formula	symmetry	case	method	ionization potential [eV]	experiment
monoclinic Sb2AsSe2	No. 12	(10-1) facet, Sb-terminated, with Se and As beneath, from the bulk band edges	HSE06	4.18	-
orthorhombic MnBaO2Se	No. 63	(010) facet, Se-terminated, with Ba beneath, from the bulk band edges	r2SCAN	5.32	-
hexagonal FeBa3N3	No. 176	(0001) facet, FeBa3N3-terminated, with FeBa3N3 beneath, from the bulk band edges	r2SCAN	2.15	-
monoclinic Nb2AgPS10	No. 15	(100) facet, S-terminated, with 2 S beneath, from the bulk band edges	r2SCAN+rVV10	5.39	-
tetragonal ordered Hg0.5Cd0.5Te	No. 115	(001) facet, terminated by a half-occupied layer of Hg, with Te beneath, from the bulk band edges	HSE06	5.33	-
trigonal ZnS (zinc sulphide)	No. 156	(10-10) facet, Zn2S2-terminated, with Zn3S3 beneath, from the bulk band edges	HSE06	6.98	ZnS (phase not stated): ionisation energy 7.5 eV (photothreshold)
CuB4O7	Cmcm	(110) surface, ending in BO over 3 O, from the bulk band edges	r2SCAN	7.34	-
La3AlVS7	P63	(11-20) surface, ending in La over LaS2, from the bulk band edges	HSE06	3.86	-